We ran PET-OMat-S+D3(BJ) (machine-learned potential) on ZrW2O8 in P-3m1 and found that its highest zone-centre vibration of the computed cell is 1006 cm⁻¹.
When Ag2Ga2TeSe3 in C2 is calculated with r²SCAN, the highest zone-centre vibration of the computed cell is 233.6 cm⁻¹.
When InAlGa2PSb3 in No. 8 is calculated with r²SCAN, the highest zone-centre vibration of the computed cell is 360.2 cm⁻¹ and the energy of mixing from InGa3PSb3 and InAl3PSb3 in the R3m structure is 1.893 meV/atom.
We ran r²SCAN on Ca3AlGa2Si2TaO14 in No. 5 and found that its highest zone-centre vibration of the computed cell is 999.0 cm⁻¹ and its energy of mixing from Ca3Ga3Si2TaO14 and Ca3Al3Si2TaO14 in the P321 structure is 0.326 meV/atom.
When SnGeO4 in No. 109 is calculated with r²SCAN, the highest zone-centre vibration of the computed cell is 831.3 cm⁻¹ and the energy of mixing from GeO2 and SnO2 in the P42/mnm structure is 49.89 meV/atom.
When SnSi3 in No. 31 is calculated with PET-OMat-S (machine-learned potential), the highest zone-centre vibration of the computed cell is 472.6 cm⁻¹.
When Cu2MgI4 in No. 121 is calculated with GGA-PBEsol, the highest zone-centre vibration of the computed cell is 261.3 cm⁻¹ and the hole mass (harmonic mean over directions) is 0.671 m_e.
When CoIr2 in No. 164 is calculated with SevenNet-l3i5 (machine-learned potential), the highest zone-centre vibration of the computed cell is 334.6 cm⁻¹.
We ran AM05 on ZnHgSnGeP4 in No. 82 and found that its highest zone-centre vibration of the computed cell is 376.3 cm⁻¹ and its energy of mixing from Hg2SnGeP4 and Zn2SnGeP4 in the I-4 structure is -3.524 meV/atom.
When Be3SO2 in No. 36 is calculated with GGA-PBEsol, the highest zone-centre vibration of the computed cell is 753.5 cm⁻¹, the energy of mixing from BeO and BeS in the P63mc structure is 182.4 meV/atom, the shear modulus (Hill average) is 101.5 GPa, the Young's modulus (Hill average) is 251.9 GPa, the Poisson's ratio (Hill average) is 0.241 and the longitudinal speed of sound in a polycrystal is 10.27 km/s.
When ZnCd3As4O14 in No. 5 is calculated with MACE-MPA-0 (machine-learned potential), the highest zone-centre vibration of the computed cell is 878.1 cm⁻¹.
We ran BEEF-vdW on LiAgAl2Te3Se in No. 8 and found that its highest zone-centre vibration of the computed cell is 368.4 cm⁻¹ and its energy of mixing from LiAgAl2Se4 and LiAgAl2Te4 in the I-42m structure is 8.076 meV/atom.